## isolated Ti adatom on monolayer WS$_{2}$ under 1.5% biaxial tensile strain
transition-state theory on rev-vdW-DF2 with r2SCAN+rVV10's prefactor results
remark: the same calculation in r2SCAN+rVV10 missed its lab check on barriers; a closer site of lower spin may have been missed
rate per path of hopping in the easiest direction (25 °C): 820 s⁻¹
rate per path of hopping in the easiest direction (100 °C): 93000 s⁻¹
rate per path of hopping in the easiest direction (250 °C): 2e+07 s⁻¹
rate per path of hopping in the easiest direction (400 °C): 4.1e+08 s⁻¹

## amorphous gallium zinc oxide with an atomic Ga:Zn ratio of 2:1, Ga atom (bonded to 4 O; 3.59 Å from the defect) at an O vacancy (charge +2; the missing O was bonded to 2 Ga and 1 Zn; nearest metals Zn at 1.8 Å, Ga at 2.1 Å, Ga at 2.6 Å, Zn at 3.0 Å and Ga at 3.3 Å)
DFT-r2SCAN results
remark: not checked against measurements; a learned potential made the glass; without the cell's charged background, about 0.2 eV higher per unit of positive charge; with the core hole its sign may differ
initial-state Ga 1s binding-energy shift (relative to its element's mean in the defect-free film): -0.18 eV
initial-state Ga 1s binding-energy shift (relative to the same atom without the defect): -0.13 eV

## the reaction Mo(PhEt)2* → Mo(PhEt)* + PhEt* on Mo(110) precovered with 1.1 PhEt per nm², 1.75 nm² cell, PhEt: ethylbenzene
optB88-vdW//rev-vdW-DF2 results
remark: the same calculation in rev-vdW-DF2 missed its lab check on clean surfaces' barriers; any barrier to entering the layer is left out; only an estimate, as no saddle converged
energy of the transition state relative to the gas-phase reactant: -0.72 eV

## amorphous gallium zinc oxide with an atomic Ga:Zn ratio of 5:1, O atom (bonded to 1 Ga and 2 Zn; 3.92 Å from the defect) at an O vacancy (charge +2; the missing O was bonded to 3 Ga; nearest metals Ga at 2.0 Å, Ga at 2.2 Å, Ga at 2.2 Å, Ga at 3.1 Å and Ga at 3.6 Å)
DFT-r2SCAN results
remark: not checked against measurements; a learned potential made the glass; without the cell's charged background, about 0.2 eV higher per unit of positive charge; with the core hole its sign may differ
initial-state O 1s binding-energy shift (relative to its element's mean in the defect-free film): -0.21 eV
initial-state O 1s binding-energy shift (relative to the same atom without the defect): 0.15 eV

## germanium (100) surface (2×1) whose dimers each carry one hydrogen atom and one SH group, with all the groups on the same side of the row, F atom (in F5W; bonded to W; F-W 1.89 Å) of the adsorbed product of the step S-H* + WF6 → S-WF5* + HF, surface coverage 0.78 nm⁻²
r2SCAN ΔSCF on r2SCAN+rVV10 geometries results
remark: not checked against measurements; the product may have lower forms; less sure, as electrons probably drifted into a level that the hole pulls down
core-level F 1s binding-energy shift (relative to F bonded to W in gaseous WF6): -4.01 eV
final-state (screening) part of the F 1s shift (relative to F bonded to W in gaseous WF6): -2.41 eV

## gaseous SiBrI3, name: bromotriiodosilane
binary-encounter-Bethe (BEB) theory on G0W0 levels//ωB97X-D3(BJ) results
remark: this method missed its lab check
peak total electron-impact ionization cross section: 23.7 Å²

## monoclinic HfO$_{2}$ (No. 14), defect pair of silicon substituting for hafnium and sulfur substituting for oxygen (SiHf–SO), charge +1, spin 1/2, on the O site with 4 Hf at a mean 2.20 Å, about C1 symmetry, nucleus: Si with 4 O at 1.66 to 1.83 Å and 1 S at 2.18 Å, part of the defect, 2.18 Å from the atom with the most spin
DFT-HSE06 results
remark: this charge is never the stable one; the isotropic part lacks core polarization
principal ²⁹Si hyperfine value (smallest in size): 7.18 MHz
principal ²⁹Si hyperfine value (middle in size): 7.93 MHz
principal ²⁹Si hyperfine value (largest in size): 8.88 MHz

## O$_{2}$Si (No. 92), α-cristobalite, uniaxial tension along [110], other stresses relaxed
DFT-r2SCAN results
remark: this method missed its lab check; the structure may change to another form before the highest stress; in r2SCAN an instability sets in before the peak
ratio of the ideal strength to the Young's modulus: 1.128